First-principles data

PBE gives orthorhombic Hf2SnZrO8 (Cmmm) ((1,1) superlattice) a mean atomic volume of 12.8 Å3/atom.